- monoclinic C1 Ga2 Mn2 Sc2 (C2/m): DFT (r2SCAN) formation energy -0.4 eV per atom
- orthorhombic Ni3 Sb1 Sn2 (Cmcm): DFT (PBEsol) formation energy -0.3 eV per atom
- monoclinic Cu2 In4 Sr3 (C2/m): hybrid DFT (HSE06) (remark: doubtful: it includes the strain energy of another functional's geometry) formation energy -0.4 eV per atom
- LiCuAlGaSe4 (I-4): PBEsol+D3 formation energy -0.7 eV per atom
- orthorhombic Hf2 Pt1 Si3 (Fmmm): DFT (r2SCAN) formation energy -0.7 eV per atom
- orthorhombic Hf3 N1 Ti1 (Amm2): r2SCAN-L (remark: doubtful: it includes the strain energy of another functional's geometry) formation energy -0.8 eV per atom
- orthorhombic Cu5 Pd1 Zn6 (Cmmm): DFT (r2SCAN) formation energy -0.2 eV per atom
- monoclinic Cu1 La4 O7 (C2/m): MACE-MPA-0 (machine-learned potential) formation energy -3.1 eV per atom
- Ga2In3BAsSb5 (Pmm2): DFT (r2SCAN) formation energy -0.1 eV per atom
- triclinic Al3 As1 Ga3 P5 (P1): DFT (PBEsol) formation energy -0.5 eV per atom
- orthorhombic Ag1 Cu1 Ni1 Sn1 (Ama2): r2SCAN+rVV10 formation energy 0.0 eV per atom
- tetragonal Al4 Cr1 Ru5 (P4/mmm): hybrid DFT (HSE06) (remark: doubtful: it includes the strain energy of another functional's geometry) formation energy -0.6 eV per atom
- Ba4Ta2O9 (P63/m): hybrid DFT (HSE06) (remark: doubtful: it includes the strain energy of another functional's geometry) formation energy -3.1 eV per atom
- triclinic As1 Ge1 Hg2 P3 Sn1 (P1): BEEF-vdW formation energy 0.1 eV per atom
- rhombohedral Al1 Bi2 Ga1 (R3m): DFT (r2SCAN) formation energy 0.0 eV per atom
- monoclinic Cs4 Ir1 S4 (C2/m): DFT (PBEsol) (remark: not the ground state) formation energy -0.8 eV per atom